First-principles data

We ran r²SCAN+rVV10 on the ligand transfer F* + Al(CH3)3 → CH3* + AlF(CH3)2, which hands CH3 to a top Sn atom (originally bonded to 6 F) on SnF4(001) slab (cell area 1.65 nm²) and found that its interatomic C-Sn distance in the activated complex (bond made by the reaction) is 3.13 Å, its interatomic Al-F distance in the activated complex (bond made by the reaction) is 1.96 Å, its r(Al-C) at the TS, bond broken is 2.01 Å, its r(F-Sn) at the TS, bond broken is 1.96 Å and its lower bound on the imaginary frequency of the first-order saddle point is 130 cm^-1.